{"compound": "glassy InGaZnO₄", "system": "metal with a share of the trapped electrons at an O vacancy holding one H (charge -1; with two electrons trapped on metals)", "method": "r2SCAN ΔSCF", "remark": "not checked against measurements; a learned potential made the glass; some sites may ionize in a larger cell; some sites aren't minima in HSE06; some sites include a lasting rearrangement of the glass; most sites are probably less stable than at charge +1", "1σ width of the Ga 2p core-level shift (CLS) distribution for the 25 sites where that species is Ga [eV]": 0.27, "1σ width of the In 3d core-level shift (CLS) distribution for the 36 sites where that species is In [eV]": 0.31}
{"compound": "amorphous 2:3:1 indium-gallium-zinc oxide", "system": "nearest metal to an H on metal at an O vacancy holding one H (charge -1; with two electrons trapped on metals)", "method": "r2SCAN ΔSCF", "remark": "not checked against measurements; a learned potential made the glass; most sites may ionize in a larger cell; some sites include a lasting rearrangement of the glass; most sites are probably less stable than at charge +1", "1σ width of the Ga 2p core-level shift (CLS) distribution for the 6 sites where that species is Ga [eV]": 0.24}